DFT results

At the HSE level, a (110) film of TaNi2Al (about 13 Å thick) shows a calculated band gap E$_{g}$ of 0.00 eV.

At the HISS level, the (100) Na$_{2}$LiPSe$_{4}$ surface (No. 82) (7.1 Å thick film) shows a calculated band gap E$_{g}$ of 3.36 eV.

According to HSE, the (11-20) surface of InAl3P2Sb2 (R3m) (6.3 Å film) has a calculated band gap E$_{g}$ of 0.81 eV.

At the DFT-LDA level, Y$_{3}$IrCu$_{2}$Al$_{3}$ (No. 189) shows a calculated band gap E$_{g}$ of 0.00 eV.

At the r²SCAN+SOC level, WTi$_{3}$Mo$_{2}$C$_{6}$ (No. 12) shows a calculated band gap E$_{g}$ of 0.00 eV.

According to PBEsol+DMFT, RuCo$_{2}$Cu (No. 119) has a calculated band gap E$_{g}$ of 0.00 eV.

According to r²SCAN+rVV10, Hf$_{8}$Ni$_{6}$CuAu (No. 8) has a calculated band gap E$_{g}$ of 0.00 eV.

At the HSE level, La$_{2}$YScO$_{6}$ (No. 14) shows a calculated band gap E$_{g}$ of 6.15 eV.